Calculated properties

Formula  Symmetry  Method  Result
KVMo$_{2}$O$_{8}$  C2/c  r2SCAN+U  site moments (V) 1.48 μB; site moments (Mo) 0.04 μB
Ba$_{6}$EuCl$_{2}$F$_{12}$  P-6  r2SCAN meta-GGA  site moments (Eu) 6.73 μB
ScMn$_{2}$Pt$_{9}$  P4/mmm  r2SCAN meta-GGA  site moments (Sc) -0.04 μB; site moments (Mn) 4.07 μB
Na2InPuI6  R3  r2SCAN+rVV10  site moments (Pu) 4.94 μB